γ-silicon nitride by DFT-PBE (remark: doubtful: it includes the strain energy of another functional's geometry) → energy relative to the I-43d structure 45.06 meV/atom
gamma-Ge3N4 (Fd-3m) by optB86b-vdW (remark: doubtful: it includes the strain energy of another functional's geometry) → energy relative to the I-43d structure 14.44 meV/atom